Calculated properties

a-InGaZnO$_4$, O atom (bonded to 2 In, 1 Ga and 1 Zn; 3.32 Å from the defect) at an O vacancy holding one H (charge -1; as H on metal; the missing O was bonded to 1 In, 1 Ga and 1 Zn; nearest metals In at 1.5 Å, Ga at 1.6 Å, Ga at 2.6 Å, Ga at 3.5 Å and Ga at 3.6 Å) / r2SCAN meta-GGA (remark: not checked against measurements; a learned potential made the glass; the structure isn't a minimum in HSE06; metals trap two of the electrons, and in HSE06 such forms are almost never as stable as charge +1; without the cell's charged background, about 0.2 eV higher per unit of positive charge; with the core hole its sign may differ) / initial-state contribution to the O 1s binding energy shift from the average over O atoms in the defect-free film -0.04 eV / initial-state O 1s core-level binding energy shift relative to the same atom in the defect-free structure -0.09 eV